Computed values

## diamond cubic Si (space group Fd-3m), Ge on Si's site next to interstitial C, charge -1, spin 1/2, about Cs symmetry, nucleus: Si with 4 Si at 2.32 to 2.36 Å, 3.69 Å from the atom with the most spin, mean of 2 alike
PBEsol on HSE06 geometries results
remark: the isotropic part lacks core polarization
isotropic hyperfine constant a(²⁹Si): -13.8 MHz
silicon-29 dipolar hyperfine coupling constant (A∥ − A$_{iso}$)/2: -2.29 MHz